- (110) tetragonal Nb5Cu surface [P4/mmm], 9.3 Å thick film: DFT (LDA) density of states within about 0.2 eV of the Fermi level 1.101 states/eV per atom
- (10-10) trigonal PtAgBi2 surface [P-3m1], 3.8 Å thick film: BLYP density of states within about 0.2 eV of the Fermi level 0.286 states/eV per atom
- (110) tetragonal Ta3Nb4Rh surface [P4/mmm], 4.6 Å thick film: HISS (remark: doubtful) density of states within about 0.2 eV of the Fermi level 0.976 states/eV per atom
- (100) stannite Cu2FeSnS4 surface, 5.4 Å thick film: DFT-PBEsol (remark: not the ground state) density of states within about 0.2 eV of the Fermi level 0.443 states/eV per atom, spin polarisation near the Fermi level -0.33 %, largest spin moment on one atom 2.608 μB
- (10-10) hexagonal Y6MoSb2 surface [P-62m], 21.0 Å thick film: DFT (LDA) density of states within about 0.2 eV of the Fermi level 0.842 states/eV per atom
- tetragonal SrRuRhSi2 [I-4m2]: DFT (LDA) density of states within about 0.2 eV of the Fermi level 0.431 states/eV per atom
- (100) monoclinic Ru2Rh3Pt4 surface [C2/m], 16.4 Å thick film: DFT-PBEsol density of states within about 0.2 eV of the Fermi level 1.402 states/eV per atom
- TiTa2 [I4/mmm]: TASK density of states within about 0.2 eV of the Fermi level 1.677 states/eV per atom, mean Fermi velocity 3.528 10⁵ m/s
- (101) tetragonal W3B2 surface [P4/mbm], 5.6 Å thick film: DFT-PBEsol density of states within about 0.2 eV of the Fermi level 0.550 states/eV per atom
- PtAuAg2 [Pmm2], (110) surface, 9.2 Å film: DFT-HSE06 (remark: doubtful) density of states within about 0.2 eV of the Fermi level 0.277 states/eV per atom
- (101) tetragonal ordered W0.5Mo0.5Pd2 surface [P4/mmm], 10.6 Å thick film: DFT-PBEsol density of states within about 0.2 eV of the Fermi level 0.771 states/eV per atom
- (001) monoclinic Ba8AuIn2 surface [C2/m], 22.7 Å thick film: vdW-DF2 density of states within about 0.2 eV of the Fermi level 0.917 states/eV per atom
- Mg3Y2 [P4/mmm], (110) surface, 10.5 Å film: r2SCAN+D3(BJ)-ATM density of states within about 0.2 eV of the Fermi level 0.999 states/eV per atom
- Hf2MnRh, (110) slab, roughly 9 angstroms thick: DFT (LDA) density of states within about 0.2 eV of the Fermi level 0.889 states/eV per atom, spin polarisation near the Fermi level -44.19 %, largest spin moment on one atom 2.221 μB
- Co4Ni5 [I4/mmm]: DFT-PBEsol density of states within about 0.2 eV of the Fermi level 0.993 states/eV per atom, spin polarisation near the Fermi level -68.58 %, shear modulus (Hill average) 118.8 GPa, Young's modulus (Hill average) 305.4 GPa, elastic constant C11 426.7 GPa, elastic constant C12 93.61 GPa
- (010) orthorhombic Co6GaAl5 surface [Cmmm], 12.0 Å thick film: DFT-PBEsol density of states within about 0.2 eV of the Fermi level 0.539 states/eV per atom
- (001) tetragonal Ti6CN2 surface [P42/mnm], 18.2 Å thick film: mBEEF density of states within about 0.2 eV of the Fermi level 0.665 states/eV per atom
- (001) monoclinic TaNb4Se2S2 surface [C2/m], 6.9 Å thick film: DFT-PBEsol density of states within about 0.2 eV of the Fermi level 0.703 states/eV per atom
- (001) tetragonal Hf4NbN4 surface [I4/m], 9.1 Å thick film: DFT-HSE06 density of states within about 0.2 eV of the Fermi level 0.279 states/eV per atom
- VFe2Pt2, (001) slab, film thickness ca. 8 Å, Miller indices {110} referred to the underlying tetragonal lattice: vdW-DF-C09 (remark: doubtful) density of states within about 0.2 eV of the Fermi level 1.066 states/eV per atom, spin polarisation near the Fermi level -35.91 %, largest spin moment on one atom 2.766 μB
- HT-TiPtGe [Pnma], (010) surface, 7.7 Å film: DFT-HSE06 density of states within about 0.2 eV of the Fermi level 0.411 states/eV per atom
- (10-10) trigonal PdNi5 surface [P-3m1], 6.6 Å thick film: DFT-r2SCAN density of states within about 0.2 eV of the Fermi level 1.018 states/eV per atom, spin polarisation near the Fermi level -71.73 %, largest spin moment on one atom 0.978 μB
- (11-20) trigonal AuAg2In surface [P-3m1], 9.1 Å thick film: r2SCAN+rVV10 density of states within about 0.2 eV of the Fermi level 0.306 states/eV per atom
- Y3RuIn3Ge2 [P-62m], (10-10) surface, 18.8 Å film: MS0 density of states within about 0.2 eV of the Fermi level 0.468 states/eV per atom
- Y3Ru2Au [P4/mmm], (110) surface, 12.0 Å film: r2SCAN+D3(BJ)+SOC (remark: doubtful) density of states within about 0.2 eV of the Fermi level 0.596 states/eV per atom
- ZrRhCuIn [F-43m], (110) surface, 6.8 Å film: DFT-HSE06 density of states within about 0.2 eV of the Fermi level 0.453 states/eV per atom
- (010) monoclinic Ti2V3Si4 surface [P21/c], 9.6 Å thick film: DFT-PBEsol density of states within about 0.2 eV of the Fermi level 0.712 states/eV per atom
- (110) tetragonal Ti5NbCo4 surface [P4/mmm], 8.3 Å thick film: DFT-PBEsol density of states within about 0.2 eV of the Fermi level 0.923 states/eV per atom, spin polarisation near the Fermi level 6.12 %, largest spin moment on one atom 0.309 μB
- (110) orthorhombic Zr2Co2Sn surface [Cmmm], 14.9 Å thick film: DFT-HSE06 density of states within about 0.2 eV of the Fermi level 0.600 states/eV per atom
- (100) tetragonal SrLa4Te5 surface [I4/mmm], 6.8 Å thick film: HSEsol density of states within about 0.2 eV of the Fermi level 0.423 states/eV per atom
- Mg3Ga [Pm-3m]: HISS density of states within about 0.2 eV of the Fermi level 0.328 states/eV per atom, mean Fermi velocity 11.56 10⁵ m/s
- (110) tetragonal ordered Sr2.5Ca0.5Zn2 surface [P4/mmm], 5.4 Å thick film: r2SCAN+D3(BJ)-ATM (remark: doubtful) density of states within about 0.2 eV of the Fermi level 0.845 states/eV per atom